DFT results

| Compound | Symmetry | System | Functional | Valence band maximum below the vacuum level [eV] |
|---|---|---|---|---|
| Bi2Te2S(100) slab | Pnma | - | r2SCAN+rVV10 | 5.21 |
| Cs3LaV2O8(0001) slab | P-3m1 | - | DFT-r2SCAN | 5.63 |
| Cs3IrF7(100) slab | P4/mbm | - | DFT-r2SCAN | 5.02 |
| SrBi2O6 | P-31m | (0001) surface | r2SCAN+rVV10 | 5.61 |
| Mg2Ga2Te2S3(0001) slab | P-3m1 | - | r2SCAN+rVV10 | 5.28 |
| CuAsSe(100) slab | Pbcn | - | DFT-r2SCAN | 4.52 |
| Rb2PbO2 | P-1 | (01-1) surface | r2SCAN+rVV10 | 3.35 |
| chalcopyrite LiGaTe2(110) slab | - | - | DFT-r2SCAN | 5.83 |
| Tl3TaSe4(110) slab | I-43m | - | r2SCAN+rVV10 | 5.41 |
| MgZrO3(0001) slab | R-3 | - | DFT-r2SCAN | 6.12 |
| Ca3SbBO3(11-28) slab | P6_3/mmc | - | DFT-r2SCAN | 3.67 |
| MgAl2GeN4 | Pmn21 | (010) surface | DFT-r2SCAN | 4.91 |